formula; symmetry; method; volume [A^3/atom]
Cu5S4; P3m1; r2SCAN; 16